* ZrMnZn3Cu (R3m, no. 160): DFT-PBEsol electronic density of states near the Fermi level (within about 0.4 eV) 0.611 states/eV per atom, electron spin polarization in an energy window around EF -82.30 %, largest single-site spin moment (m_max) 2.811 Bohr magnetons
* ordered Zr0.5Ti0.5S (Pmmn, no. 59), (2,2) superlattice: DFT-PBEsol electronic density of states near the Fermi level (within about 0.4 eV) 0.493 states/eV per atom
* ordered ZrTe0.5Se0.5S (Pm, no. 6), (1,1) superlattice: vdW-DF3-opt1 calculated band-gap energy 0.0 eV
* Sc2HfIn (P4/mmm, no. 123): hybrid DFT (HSE06) E_form -0.3 eV atom⁻¹